DFT results

Formula	Symmetry	System	Theory	Remark	Result
Ta2N	P-31m	Ti on Ta's site	optB86b-vdW on r2SCAN geometries	not checked against measurements	solution energy of Ti relative to bulk Ti and bulk Ta -0.88 eV
one extra La atom in phosphosilicate glass whose P:Si atomic ratio is 1:8	-	charge 0, mean over cells' lowest sites	HSE06 on r2SCAN geometries	not checked against measurements; the glass is a bond-switching model	solution energy relative to a free La atom -5.67 eV
Al atom inserted into amorphous Na2Si2O5	-	charge +1, Fermi level at mid-gap, mean over cells' lowest sites	HSE06 on r2SCAN geometries	not checked against measurements; a learned potential made the glass; charge or spin leaves the guest in some cells; an electronic state is unsure	solution energy relative to a free Al atom -4.70 eV
Pb_i in CDO (SiCOH), CH3/Si = 2/3	-	charge +1, Fermi level at mid-gap, mean over cells' lowest sites	r2SCAN	not checked against measurements; the glass is a bond-switching model	E_sol vs. bulk Pb 1.99 eV; solution energy relative to a free Pb atom -0.83 eV
Nb2O5 glass	-	one H2 molecule, at one cell's lowest site, centred 2.62 Å from the nearest atom of the undisturbed glass, closest contact H to O 2.45 Å	PBE0-D3(BJ) on r2SCAN+rVV10 geometries	not checked against measurements; a learned potential made the glass	gas insertion energy E_ins (w.r.t. the free gas, negative for binding) -0.21 eV
an extra Cs atom in organosilicate glass (SiCOH) with two methyl groups to three Si	-	charge +1, Fermi level at mid-gap, mean over cells' lowest sites	r2SCAN+rVV10 on r2SCAN geometries	not checked against measurements; the glass is a bond-switching model	E_sol vs. bulk Cs -2.47 eV; solution energy relative to a free Cs atom -3.24 eV
TiTaN2	I41/amd, tetragonal	Cu atom occupying a Ti lattice site, an ordered alloy	optB86b-vdW on r2SCAN geometries	not checked against measurements	solution energy of Cu relative to bulk Cu and bulk Ti 4.12 eV
ScAl	Pm-3m, cubic	bound O–vacancy pair, with the vacancy on the Al site,, O next to 1 Al and 4 Sc, including the vacancy's formation, O taken from O2 gas, removed Al referred to the pure element	PBEsol on rescaled r2SCAN geometries	not checked against measurements	heat of solution without zero-point correction -3.80 eV; dissolution energy with r2SCAN zero-point correction -3.77 eV
TiAl3	I4/mmm, tetragonal	bound N–vacancy pair, with the vacancy on the Ti site,, N next to 4 Al and 1 Ti, including the vacancy's formation, N taken from NH3 with release of H2, removed Ti referred to the pure element	r2SCAN	not checked against measurements	heat of solution without zero-point correction 2.66 eV; ZPE-corrected solution energy 2.23 eV
WC	P-6m2, hexagonal	O at an interstitial site, most stable site, O next to 3 W and 6 C, O taken from H2O with release of H2	RPBE on rescaled r2SCAN geometries	not checked against measurements	heat of solution without zero-point correction 4.85 eV; dissolution energy with r2SCAN zero-point correction 4.70 eV
Al3Sc	Pm-3m, cubic	Na atom occupying an Al lattice site, rich limits set by the pure elements or spontaneous vacancies, ignoring other compounds	optB86b-vdW on r2SCAN geometries	not checked against measurements	solution energy of Na under Al-rich conditions, relative to bulk Na 1.64 eV; solution energy of Na under Sc-rich conditions, relative to bulk Na 1.00 eV
ordinary-density a-SiO2 constructed with a bond-switching algorithm	-	one NH3 molecule, at one cell's lowest site, centred 2.28 Å from the nearest atom of the undisturbed glass, closest contact N to Si 2.01 Å	rev-vdW-DF2 on r2SCAN+rVV10 geometries	not checked against measurements; the glass is a bond-switching model	gas insertion energy E_ins (w.r.t. the free gas, negative for binding) -0.61 eV
TiSi	Pnma, orthorhombic	C at an interstitial site, most stable site, C taken from diamond	RPBE on rescaled r2SCAN geometries	not checked against measurements	heat of solution without zero-point correction 1.57 eV
CuAl2	I4/mcm, tetragonal	Cr atom occupying an Al lattice site, rich limits set by the pure elements or spontaneous vacancies, ignoring other compounds	optB86b-vdW on r2SCAN geometries	not checked against measurements	solution energy of Cr under Cu-rich conditions, relative to bulk Cr 0.81 eV; solution energy of Cr under Al-rich conditions, relative to bulk Cr 1.05 eV
GeS2 glass	-	one Ar atom, at one cell's lowest site, centred 3.58 Å from the nearest atom of the undisturbed glass, closest contact Ar to S 3.61 Å	PBE0-D3(BJ) on r2SCAN+rVV10 geometries	not checked against measurements; a learned potential made the glass	gas insertion energy E_ins (w.r.t. the free gas, negative for binding) -0.24 eV
RuAl	Pm-3m, cubic	bound P–vacancy pair, with the vacancy on the Ru site,, P next to 7 Ru and 4 Al, one Al atom moved from its own site to a site of Ru, including the vacancy's formation, P taken from P2 gas, removed Ru referred to the pure element	PBEsol on rescaled r2SCAN geometries	not checked against measurements	heat of solution without zero-point correction -1.47 eV; dissolution energy with r2SCAN zero-point correction -1.45 eV
Zn atom inserted into amorphous SiO2	-	charge +1, Fermi level at mid-gap, mean over cells' lowest sites	r2SCAN+rVV10 on r2SCAN geometries	not checked against measurements; a learned potential made the glass	E_sol vs. bulk Zn 2.03 eV; solution energy relative to a free Zn atom 0.34 eV
an extra Na atom in silicon-rich hydrogenated amorphous silicon nitride (SiN:H) with 13% H	-	charge +1, Fermi level at mid-gap, mean over cells' lowest sites	r2SCAN+rVV10 on r2SCAN geometries	not checked against measurements; the glass is a bond-switching model	E_sol vs. bulk Na -0.93 eV; solution energy relative to a free Na atom -2.06 eV
an extra Cu atom in amorphous ZnSnO3	-	charge -1, Fermi level at mid-gap, mean over cells' lowest sites	r2SCAN	not checked against measurements; a learned potential made the glass; charge or spin leaves the guest in some cells	E_sol vs. bulk Cu 1.03 eV; solution energy relative to a free Cu atom -2.87 eV
Si atom inserted into amorphous Ru37Ta37N26	-	relaxed from the largest voids, mean over sites	PBEsol on r2SCAN geometries	not checked against measurements; a learned potential made the glass	E_sol vs. bulk Si 0.30 eV
Mo3Si	Pm-3n, cubic	F at an interstitial site, most stable site, F next to 1 Si and 3 Mo, F taken from HF with release of H2	r2SCAN	not checked against measurements	heat of solution without zero-point correction 4.79 eV; ZPE-corrected solution energy 4.75 eV
bridged organosilica glass (SiCOH) with 25% CH2 and 75% O bridges (simulated as Si32C16O48H32)	-	one CO2 molecule, at one cell's lowest site, centred 2.94 Å from the nearest atom of the undisturbed glass, closest contact O to H 2.75 Å	rev-vdW-DF2 on r2SCAN+rVV10 geometries	not checked against measurements; the glass is a bond-switching model	gas insertion energy E_ins (w.r.t. the free gas, negative for binding) -0.43 eV
NiSi	Pnma	Ge on Ni's site, rich limits set by the pure elements or spontaneous vacancies, ignoring other compounds	RPBE on r2SCAN geometries	not checked against measurements	solution energy of Ge under Ni-rich conditions, relative to bulk Ge 3.35 eV; solution energy of Ge under Si-rich conditions, relative to bulk Ge 2.43 eV
organosilicate glass (SiCOH) with one methyl group to three Si (modelled as Si30C10O55H30)	-	one CH4 molecule, at one cell's lowest site, centred 2.52 Å from the nearest atom of the undisturbed glass, closest contact H to H 2.38 Å	r2SCAN on r2SCAN+rVV10 geometries	not checked against measurements; the glass is a bond-switching model	gas insertion energy E_ins (w.r.t. the free gas, negative for binding) -0.06 eV